Crystal  Space group  Case  Theory  Result
CrNi$_{3}$Tl$_{2}$Se$_{4}$  P-4m2  [001] axis strained by +1%, remaining dimensions unchanged  PBE  mean nearest-neighbor separation 2.582 Å; min. Cr–1NN distance 2.422 Å; longest center-to-vertex distance in the Cr coordination polyhedron 2.771 Å
MoSTe  -  2D sheet  PBEsol  mean nearest-neighbor separation 2.516 Å; geometric thickness (center to center of the outermost atoms) 3.972 Å; lattice constant a 3.249 Å; b 5.588 Å; mean first-shell distance at the Mo site 2.414 Å